Calculated properties

We ran DD-r2SCANH with spin-orbit coupling on Y3BiS6 (P2_1/m, monoclinic) and found that its DD-r²SCANH Eg(min. direct) − Eg(fundamental) is 0.05 eV.

We ran the Bethe-Salpeter equation (on r2SCAN's bands, from HSE06's gap) on Ca2Sn3O8 (C2/m) (gap: HSE06) and found that its first bright exciton energy (based on the HSE06 gap) is 4.20 eV.

We ran r2SCAN on the (111) surface of NaScP2S6 (Fdd2) and found that its specific surface energy is 0.25 J m-2.

When Bi2GeTe4 (R-3m) is measured, the density is 7.54 g/cm³ (hexagonal). When Bi2GeTe4 (R-3m) is calculated with r2SCAN+rVV10, the mass density is 7.28 g cm⁻³, the energy above the convex hull of competing phases is 23 meV atom⁻¹ and the crystal binding energy relative to isolated atoms is 2.91 eV/atom.

We ran the study of doping limits (r2SCAN+rVV10, against HSE06's band edges) on ordered GaTe0.5Se0.5 (P-6m2, hexagonal) and found that its p-type pinning level E_pin − E_VBM is -0.84 eV.

When Sn_Te in Ag2MgSiTe4 (I-42m, tetragonal) is calculated with r2SCAN+rVV10, against HSE06's band edges, the EC − ED is 1.39 eV, the acceptor level above the VBM is 1.36 eV and the depth ΔE of the deepest defect level from the closer of Ec and Ev is 0.07 eV.

We ran r2SCAN on N_i in Sc2MgO (R-3m, rhombohedral) (remark: with one O atom pushed out of its site, with the framework broken) and found that its binding energy for single-N insertion is 3.62 eV.

When an Er3InS6(131) slab (Cmc2_1, orthorhombic) is calculated with r2SCAN, the specific surface energy is 0.66 J m-2.

When Y3GaO6 (Cmc21) is calculated with r2SCAN+rVV10, the E_form is -3.51 eV/atom.

When Cu2GaSe3 (Cc, monoclinic) is calculated with HSE06, the mass density is 5.57 g cm⁻³ and the energy above the convex hull of competing phases is 42 meV atom⁻¹.

We ran r2SCAN+U on La15LuCu16O48 (R3, rhombohedral) and found that its largest atom-resolved magnetic moment is 0.80 μB and its saturation magnetic polarisation Js is 0.00 T.

When rhombohedral BiAlO3 is calculated with the Wannier-Mott model (on r2SCAN's masses and permittivity) (remark: by the Wannier-Mott model), the computed Eb of the optical-gap exciton is 0.18 eV.

When Ba2AsBr (R-3m, rhombohedral) is calculated with r2SCAN, the E_form is -1.90 eV/atom.

When Sr4Ga6O13 (Iba2) is calculated with HSE06, the computed energy band gap is 3.35 eV.

We ran r2SCAN on a CuZn2InS4(101) slab (I-4, tetragonal) and found that its specific surface energy is 0.75 J m-2.

When a Rb16Hg7TiF32(110) slab (P4/mmm, tetragonal) is calculated with r2SCAN (remark: perhaps lowered by a distortion), the specific surface energy is 0.24 J m-2.